Within PBEsol+DMFT, K2AgNiBr6 in R-3 is found to have a largest lasting moment of a d shell in the paramagnet of 1.064 μB, a largest instantaneous moment of a d shell of 1.554 μB and a mass enhancement of the quasiparticles of 3.823. The (110) surface of Mn4FeAl5 in P4/mmm (7.9 Å film) was studied in PBEsol+DMFT, where its largest lasting moment of a d shell in the paramagnet equals 2.844 μB and its largest instantaneous moment of a d shell equals 3.140 μB. Within PBEsol+DMFT, the (110) surface of MnAlSi in I4mm (8.5 Å film) is found to have a largest lasting moment of a d shell in the paramagnet of 2.284 μB and a largest instantaneous moment of a d shell of 2.801 μB. Within PBEsol+DMFT, MnFe5Al6 in Cmmm is found to have a largest lasting moment of a d shell in the paramagnet of 2.498 μB and a largest instantaneous moment of a d shell of 2.858 μB. Within PBEsol+DMFT, a neutral vacancy on the oxygen sublattice (VO) (site 2 of 4) in As2Ba2MnO8 in No. 2 (26-atom simulation cell) is found to have a largest lasting moment of a d shell in the paramagnet of 4.849 μB and a largest instantaneous moment of a d shell of 4.864 μB. Within PBEsol+DMFT, Hf3IrMn3Ti in No. 47 is found to have a largest lasting moment of a d shell in the paramagnet of 0.532 μB, a largest instantaneous moment of a d shell of 1.944 μB and a mass enhancement of the quasiparticles of 1.452. A neutral Ge vacancy in HfFe4Ge2 in P42/mnm (28-atom cell) was studied in PBEsol+DMFT, where its largest lasting moment of a d shell in the paramagnet equals 1.741 μB and its largest instantaneous moment of a d shell equals 2.352 μB. A tin-on-bismuth substitution (SnBi) in Bi2MnNiO6 in No. 14 (1 out of 8) was studied in PBEsol+DMFT, where its largest lasting moment of a d shell in the paramagnet equals 3.875 μB and its largest instantaneous moment of a d shell equals 3.963 μB. Within PBEsol+DMFT, Fe9S4Se4 in No. 139 is found to have a largest lasting moment of a d shell in the paramagnet of 1.355 μB, a largest instantaneous moment of a d shell of 2.134 μB and a mass enhancement of the quasiparticles of 3.081. CrCs2I6Li in No. 164 was studied in PBEsol+DMFT, where its largest lasting moment of a d shell in the paramagnet equals 3.387 μB and its largest instantaneous moment of a d shell equals 3.564 μB. Within PBEsol+DMFT, a neutral vacancy on the copper sublattice (VCu) in Cu2O4Sc in No. 88 (28-atom simulation cell) is found to have a largest lasting moment of a d shell in the paramagnet of 0.353 μB and a largest instantaneous moment of a d shell of 0.848 μB. Within PBEsol+DMFT, a neutral rhodium antisite on the cobalt site (RhCo) in CaCoP2Rh in No. 119 (25-atom simulation cell) is found to have a largest lasting moment of a d shell in the paramagnet of 0.442 μB and a largest instantaneous moment of a d shell of 1.421 μB. The (100) surface of WCo2Ni in I-4m2 (7.1 Å film) was studied in PBEsol+DMFT, where its largest lasting moment of a d shell in the paramagnet equals 1.356 μB, its largest instantaneous moment of a d shell equals 1.789 μB and its mass enhancement of the quasiparticles equals 2.465. A neutral gallium antisite on the titanium site (GaTi) in CoGaMnTi in No. 216 (32-atom simulation cell) was studied in PBEsol+DMFT, where its largest lasting moment of a d shell in the paramagnet equals 2.241 μB and its largest instantaneous moment of a d shell equals 2.787 μB. Within PBEsol+DMFT, FeNiPdPt in No. 119 is found to have a largest lasting moment of a d shell in the paramagnet of 2.846 μB and a largest instantaneous moment of a d shell of 2.994 μB. Within PBEsol+DMFT, a (100) slab of As2CaFeNi (with a thickness of about 8 Å) (remark: not the ground state) is found to have a largest lasting moment of a d shell in the paramagnet of 1.663 μB, a largest instantaneous moment of a d shell of 2.180 μB and a mass enhancement of the quasiparticles of 2.772.